Task: estimate the HSE06 result for Mg3Hg2SSe4 [R3m, #160].
Answer: volume 26.8 Å³/atom

Task: estimate the PET-OMat-S (machine-learned potential) result for Ni6CrHf [Pmm2, #25].
Answer: volume 11.9 Å³/atom

Task: estimate the PET-MAD-S 1.6 (machine-learned potential) result for IrMo3Ta4 [Pmmm, #47] (biaxial ε∥ = +2.4%, (001) plane).
Answer: volume 16.9 Å³/atom

Task: estimate the HSE06 result for NbNi4 [R-3m] (remark: doubtful: the cell isn't fully relaxed).
Answer: volume 12.7 Å³/atom

Q: What does r2SCAN+D3(BJ) give for Ga2TeSe [P3m1, #156] (ordering with P3m1 symmetry, 33% of pairs unlike)?
A: The volume is 27.4 Å³/atom.

Task: estimate the r2SCAN result for Y4Li4Ba [I4/mmm, #139].
Answer: volume 31.1 Å³/atom

Task: estimate the HSE06 result for Mg3Cd3S4Se2 [P3m1] (+3% biaxial strain in the (0001) plane).
Answer: volume 26.0 Å³/atom

Task: estimate the PBEsol result for Au7PdCu [P-31m, #162].
Answer: volume 16.4 Å³/atom

Q: What does r2SCAN+D3(BJ) give for C4H9As7 [P21/m, #11]?
A: The volume is 15.2 Å³/atom.

Task: estimate the r2SCAN result for NbSc2Sb [P4/mmm, #123].
Answer: volume 21.3 Å³/atom

Task: estimate the PBEsol result for Sn4Sc2Y [Immm, #71].
Answer: volume 24.9 Å³/atom

Task: estimate the PBEsol result for Al2In2PAs3 [Cmm2, #35] (biaxial ε∥ = +3%, (001) plane).
Answer: volume 25.3 Å³/atom